formula & symmetry & case & theory & remark & result \\
\hline
hexagonal magnesium cobalt phosphide MgCo6P4 & P-6m2 & arsenic on the phosphorus site (As_P) (9-fold site), site fraction 1/12 & PBEsol & - & D(E) averaged from about 0.4 eV below to about 0.4 eV above E_F 0.582 states/eV per atom \\
tetragonal tantalum molybdenum nitride TaMoN & P4/nmm & vanadium on the tantalum site, site fraction 1/8 & r2SCAN+SOC & - & D(E) averaged from about 0.4 eV below to about 0.4 eV above E_F 0.294 states/eV per atom \\
cubic intermetallic PdNi7 & Fm-3m & gold on the palladium site (Au_Pd), site fraction 1/4 & r2SCAN & - & D(E) averaged from about 0.4 eV below to about 0.4 eV above E_F 1.153 states/eV per atom; largest atomic spin magnetic moment 0.815 Bohr magnetons \\
tetragonal intermetallic NbRh & P4/mmm & scandium on the niobium site (Sc_Nb), site fraction 1/16 & HISS & - & D(E) averaged from about 0.4 eV below to about 0.4 eV above E_F 0.693 states/eV per atom \\
tetragonal intermetallic MgCuIn4 & I4/mcm & - & HSE06 & - & D(E) averaged from about 0.4 eV below to about 0.4 eV above E_F 0.260 states/eV per atom \\
rhombohedral zirconium tungsten titanium carbide ZrWTi3C5 & R3m & neutral vacancy on the carbon sublattice (V_C) (site 1 of 5), supercell size: 40 atoms & r2SCAN & - & D(E) averaged from about 0.4 eV below to about 0.4 eV above E_F 0.262 states/eV per atom \\
cubic hafnium zirconium nitride Hf6Zr2N & Fm-3m & neutral vacancy on the hafnium sublattice (V_Hf), supercell size: 36 atoms & HSE06 & - & D(E) averaged from about 0.4 eV below to about 0.4 eV above E_F 0.785 states/eV per atom \\
tetragonal intermetallic La2Cu4Ga3Sn & P-4m2 & neutral antisite copper on the gallium sublattice (Cu_Ga) (4-fold site), supercell size: 30 atoms & PBEsol & - & D(E) averaged from about 0.4 eV below to about 0.4 eV above E_F 0.564 states/eV per atom \\
ZrCu6Ga6 & Immm & - & r2SCAN & - & D(E) averaged from about 0.4 eV below to about 0.4 eV above E_F 0.237 states/eV per atom \\
hexagonal titanium zinc indium oxide Ti4ZnInO2 & P-6m2 & neutral antisite titanium on the indium sublattice (Ti_In), supercell size: 32 atoms & v2-sregTM & - & D(E) averaged from about 0.4 eV below to about 0.4 eV above E_F 0.621 states/eV per atom \\
RuCo2Cu & P4/mmm & - & PBEsol & - & D(E) averaged from about 0.4 eV below to about 0.4 eV above E_F 1.216 states/eV per atom; spin polarization ratio near the Fermi energy -29.78 %; largest atomic spin magnetic moment 1.691 Bohr magnetons \\
hexagonal calcium nickel phosphide Ca2Ni12P7 & P-6 & tellurium on the phosphorus site (Te_P) (9-fold site), site fraction 1/14 & r2SCAN & doubtful: the average over energy may be far from the value at the Fermi level itself, and can even change the other way & D(E) averaged from about 0.4 eV below to about 0.4 eV above E_F 0.526 states/eV per atom \\
Ir27AuRh4 & Cmmm & - & vdW-DF & - & D(E) averaged from about 0.4 eV below to about 0.4 eV above E_F 1.016 states/eV per atom \\
Sc5Si2Sb & Fmmm & neutral Sc vacancy (4-fold site), 32-atom cell & HSE06 & - & D(E) averaged from about 0.4 eV below to about 0.4 eV above E_F 0.786 states/eV per atom \\
orthorhombic Co2SrGeN & Cmcm & neutral vacancy on the cobalt sublattice (V_Co), supercell size: 30 atoms & WC & - & D(E) averaged from about 0.4 eV below to about 0.4 eV above E_F 0.636 states/eV per atom; spin polarization ratio near the Fermi energy 1.54 %; net magnetic moment of the simulation cell (spin only) 1.214 Bohr magnetons; largest atomic spin magnetic moment 0.833 Bohr magnetons \\
hexagonal aluminum diboride (AlB2) & P6/mmm & germanium on the aluminum site (Ge_Al), site fraction 1/8 & HSE06 & - & D(E) averaged from about 0.4 eV below to about 0.4 eV above E_F 0.106 states/eV per atom \\
cubic intermetallic HfZrMoIr & F-43m & neutral vacancy on the iridium sublattice (V_Ir), supercell size: 32 atoms & r2SCAN+SOC & - & D(E) averaged from about 0.4 eV below to about 0.4 eV above E_F 0.852 states/eV per atom \\
monoclinic tantalum tungsten sulfide TaW2S6 & Cm & - & rVV10 & - & D(E) averaged from about 0.4 eV below to about 0.4 eV above E_F 0.309 states/eV per atom \\
rhombohedral scandium iron tin oxide ScFe2SnO6 & R3 & indium on the tin site (In_Sn), site fraction 1/4 & HSE06 & - & D(E) averaged from about 0.4 eV below to about 0.4 eV above E_F 0.029 states/eV per atom; spin polarization ratio near the Fermi energy 68.89 %; largest atomic spin magnetic moment 4.126 Bohr magnetons \\
trigonal Zr3YC2S2 & P3m1 & silicon on the carbon site (Si_C) (next to 6 Zr), site fraction 1/8 & HSEsol & - & D(E) averaged from about 0.4 eV below to about 0.4 eV above E_F 0.264 states/eV per atom \\
FeCo5Ga6 & Immm & - & HISS & - & D(E) averaged from about 0.4 eV below to about 0.4 eV above E_F 0.136 states/eV per atom \\
hexagonal TiZrCSe & P-6m2 & - & rSCAN & - & D(E) averaged from about 0.4 eV below to about 0.4 eV above E_F 0.283 states/eV per atom \\
trigonal NbAlCN & P3m1 & neutral antisite nitrogen on the aluminum sublattice (N_Al) (next to 4 C), supercell size: 36 atoms & HISS & - & D(E) averaged from about 0.4 eV below to about 0.4 eV above E_F 0.130 states/eV per atom \\
orthorhombic intermetallic Y2Rh2Zn & Immm & - & WC & - & D(E) averaged from about 0.4 eV below to about 0.4 eV above E_F 0.530 states/eV per atom \\
orthorhombic intermetallic MgSc4In3 & Pmma & tantalum on the scandium site (Ta_Sc) (site 2 of 2), site fraction 1/16 & rMS-RPBEl & - & D(E) averaged from about 0.4 eV below to about 0.4 eV above E_F 0.786 states/eV per atom \\
tetragonal intermetallic Be12Nb & I4/mmm & neutral vacancy on the beryllium sublattice (V_Be) (10-fold site), supercell size: 52 atoms & HSE06 & - & D(E) averaged from about 0.4 eV below to about 0.4 eV above E_F 0.165 states/eV per atom \\
Hf2Ti3CN4 & I4mm & O substituting for N (site 2 of 4), 1 in 20 & HSE06 & - & D(E) averaged from about 0.4 eV below to about 0.4 eV above E_F 0.300 states/eV per atom \\
hexagonal zirconium lead telluride Zr5Pb3Te & P6_3/mcm & tantalum on the zirconium site (Ta_Zr) (8-fold site), site fraction 1/20 & PBEsol & - & D(E) averaged from about 0.4 eV below to about 0.4 eV above E_F 0.525 states/eV per atom \\
rhombohedral intermetallic Mg3Ga & R-3m & germanium on the gallium site (Ge_Ga) (site 1 of 2), site fraction 1/8 & PBEsol & - & D(E) averaged from about 0.4 eV below to about 0.4 eV above E_F 0.376 states/eV per atom \\
TiTa5W6 & C2/m & neutral Ta vacancy (site 2 of 3), 24-atom cell & HSE06 & - & D(E) averaged from about 0.4 eV below to about 0.4 eV above E_F 0.797 states/eV per atom \\
T′-La2CuO4 & I4/mmm & Nb substituting for La, 1 in 10 & vdW-DF3-opt2 & - & D(E) averaged from about 0.4 eV below to about 0.4 eV above E_F 0.093 states/eV per atom \\
tetragonal magnesium copper silicide MgCu6Si2 & P4/mmm & neutral magnesium self-interstitial (Mg_i), supercell size: 36 atoms & HSE06 & - & D(E) averaged from about 0.4 eV below to about 0.4 eV above E_F 0.220 states/eV per atom \\